At the r²SCAN+rVV10 level, the (111) facet of cobalt indium aluminum antimonide CoIn3Al8Sb12 in P1 (remark: perhaps lowered by a distortion) shows a surface energy of 0.82 J/m².
At the r²SCAN level, the (301) facet of intermetallic CuAu6In2 in P4_2/mnm shows a surface energy of 0.76 J/m².
At the r²SCAN level, the (10-11) facet of ordered Mn5Sn1.5Si1.5 in P-62m shows a surface energy of 1.06 J/m².
According to r²SCAN, the (-111) facet of C16 O48 Ti7 V1 in P-1 (remark: perhaps lowered by a distortion) has a surface energy of 0.59 J/m².